{"formula": "nickel disilicide", "sg": "No. 139", "case": "Co replacing Ni, -0.75% (001) epitaxial strain, dopant fraction 1/8", "xc": "DFT-PBEsol", "DOS near E_F (about ±0.4 eV) [states/eV per atom]": 0.258}
{"formula": "CsCl-type MnPd", "case": "Ag replacing Pd, 1 out of 16", "xc": "HSE03", "DOS near E_F (about ±0.4 eV) [states/eV per atom]": 0.384, "M_tot per cell [Bohr magnetons]": 0.000}
{"formula": "PdIn", "sg": "Pm-3m", "xc": "DFT (r2SCAN)", "DOS near E_F (about ±0.4 eV) [states/eV per atom]": 0.319}
{"formula": "MgRh2Ni", "sg": "No. 119", "case": "neutral vacancy on the Rh sublattice (site 2 of 2), 32 atoms/cell", "xc": "DFT-PBEsol", "remark": "doubtful: the average over energy may be far from the value at the Fermi level itself, and can even change the other way", "DOS near E_F (about ±0.4 eV) [states/eV per atom]": 1.119}
{"formula": "hexagonal WC", "sg": "P-6m2", "case": "Mg substituting for W, 2.78% Mg", "xc": "DFT (r2SCAN)", "DOS near E_F (about ±0.4 eV) [states/eV per atom]": 0.204}
{"formula": "CaAuZn3", "sg": "No. 15", "case": "neutral vacancy on the Au sublattice, 30 atoms/cell", "xc": "DFT-PBEsol", "DOS near E_F (about ±0.4 eV) [states/eV per atom]": 0.448}
{"formula": "Ti4CuSe8", "sg": "No. 119", "case": "neutral interstitial N, 26 atoms/cell", "xc": "DFT (r2SCAN)", "DOS near E_F (about ±0.4 eV) [states/eV per atom]": 0.424}
{"formula": "CaY2Te3", "sg": "No. 164", "xc": "DFT (r2SCAN)", "DOS near E_F (about ±0.4 eV) [states/eV per atom]": 0.388}